DFT results

At the r2SCAN (our DFT code, free layers: 3, k points: 16, layers: 7) level, oxygen on -2%-strained Ru_ML/Pd(111) shows a O adsorption energy at 1/4 ML of -3.17 eV.
At the the mean of r2SCAN and BEEF-vdW level, O* on strained Ir(111) (ε = -3.5%) shows a O adsorption energy at 1/4 ML of -1.39 eV, a upright O vibration at 1/4 ML of 528 cm⁻¹ and an energy of swapping the top two layers under oxygen of 0.00 eV/atom.
According to BEEF-vdW (VASP, free layers: 2, k points: 12, layers: 4, spin orbit: False), oxygen on a monolayer of Mo on Re(0001) has a O adsorption energy at 1/4 ML of -4.15 eV and a upright O vibration at 1/4 ML of 504 cm⁻¹.
At the the mean of r2SCAN and BEEF-vdW level, the O/Ru(1 ML)/Rh/Ru(0001) system subjected to +2% strain shows a O adsorption energy at 1/4 ML of -2.98 eV, a O adsorption energy from 1/4 to 1/2 ML of -2.51 eV, a O adsorption energy from 1/2 to 1 ML of -1.90 eV, a change in work function at 1/4 ML of 0.21 eV, a upright O vibration at 1/4 ML of 446 cm⁻¹ and an energy of swapping the top two layers under oxygen of 0.039 eV/atom.
At the HSE06 (VASP, free layers: 2, layers: 4) level, oxygen on Re(0001) at -2% strain shows a O adsorption energy at 1/4 ML of -3.44 eV, a O adsorption energy from 1/4 to 1/2 ML of -3.30 eV and a change in work function at 1/4 ML of 0.24 eV.
According to the mean of r2SCAN and BEEF-vdW, oxygen on a monolayer of Ir on Pd(111) at +0.5% strain has a O adsorption energy at 1/4 ML of -2.25 eV, a O adsorption energy from 1/4 to 1/2 ML of -1.71 eV, a O adsorption energy from 1/2 to 1 ML of -0.85 eV, a change in work function at 1/4 ML of 0.11 eV, a upright O vibration at 1/4 ML of 431 cm⁻¹ and an energy of swapping the top two layers under oxygen of 0.13 eV/atom.
According to r2SCAN (our DFT code, four layers), O* on strained Fe(110) (ε = +3%) has a O adsorption energy at 1/4 ML of -3.76 eV.
At the BEEF-vdW (VASP, free layers: 2, k points: 12, layers: 4) level, atomic oxygen on the Rh monolayer supported on Ir/Ag(111) at a strain of +2% shows a O adsorption energy at 1/4 ML of -2.29 eV and a O adsorption energy from 1/4 to 1/2 ML of -1.79 eV.
At the HSE06 (VASP, free layers: 2, k points: 18, layers: 4) level, O* on strained Al(111) (ε = -3%) shows a O adsorption energy at 1/4 ML of -4.31 eV, a O adsorption energy from 1/4 to 1/2 ML of -4.40 eV and a change in work function at 1/4 ML of -0.06 eV.
According to r2SCAN (our DFT code, free layers: 2, k points: 12, layers: 4, spin orbit: False), oxygen on a monolayer of Pd on Pt on Pd(111) at -3% strain has a O adsorption energy at 1/4 ML of -1.35 eV and a O adsorption energy from 1/4 to 1/2 ML of -0.48 eV.
At the the mean of r2SCAN and BEEF-vdW level, oxygen on a monolayer of Cu on Rh(111) at -1% strain shows a O adsorption energy at 1/4 ML of -1.92 eV and an energy of swapping the top two layers under oxygen of -0.002 eV/atom.
At the r2SCAN (VASP, free layers: 3, k points: 12, layers: 6) level, the O/Os(1 ML)/Pt/Os(0001) system subjected to +4% strain shows a O adsorption energy at 1/4 ML of -3.59 eV and a change in work function at 1/4 ML of -0.35 eV.
According to BEEF-vdW (Quantum ESPRESSO, free layers: 3, k points: 12, layers: 6), oxygen on a monolayer of V on Mo(110) has a O adsorption energy at 1/4 ML of -5.12 eV.
At the r2SCAN (VASP, free layers: 2, k points: 12, layers: 4) level, atomic oxygen on the Tc monolayer supported on Ru/Ir(111) shows a O adsorption energy at 1/4 ML of -3.99 eV and a O adsorption energy from 1/4 to 1/2 ML of -3.66 eV.
At the BEEF-vdW (VASP, free layers: 2, k points: 12, layers: 4) level, O* on strained Co(0001) (ε = +1%) shows a O adsorption energy at 1/4 ML of -2.49 eV and a change in work function at 1/4 ML of 0.76 eV.
According to the mean of r2SCAN and BEEF-vdW, the O/Re(1 ML)/Tc/Re(0001) system subjected to -2% strain has a O adsorption energy at 1/4 ML of -3.41 eV, a O adsorption energy from 1/4 to 1/2 ML of -3.27 eV, a O adsorption energy from 1/2 to 1 ML of -2.84 eV, a change in work function at 1/4 ML of 0.21 eV, a upright O vibration at 1/4 ML of 561 cm⁻¹ and an energy of swapping the top two layers under oxygen of -0.18 eV/atom.